Calculated properties

compound; system; theory; remark; ⁶⁷Zn quadrupolar coupling constant C_Q [MHz]; quadrupolar asymmetry
low-density amorphous InGaZnO4 (5.53 g/cm³); "Zn atom (bonded to 4 O; to 5 O without the defect; 3.72 Å from the defect) at interstitial H (charge -1; as a hydroxyl; nearest metals Ga at 2.4 Å, Zn at 2.5 Å, In at 3.1 Å, Ga at 3.4 Å and Zn at 3.6 Å)"; DFT-r2SCAN; "such values missed their lab check; a learned potential made the glass; metals trap two of the electrons, and in HSE06 such forms are almost never as stable as charge +1; includes a lasting rearrangement of the glass; the sign means little, as η is near 1"; -20.8; 0.93